* MgWMoN4H2 (P3m1): r2SCAN+rVV10 shear modulus 108 GPa, Young's modulus 255 GPa
* orthorhombic AlZn2Ni4Ge (Pmmm): r2SCAN meta-GGA shear modulus 52 GPa, Young's modulus 142 GPa
* rhombohedral Hf5Sc2CsN8 (R-3m): r2SCAN meta-GGA shear modulus 120 GPa, Young's modulus 297 GPa
* Zr4Co7Sn4 (I-42m): r2SCAN meta-GGA shear modulus 79 GPa, Young's modulus 201 GPa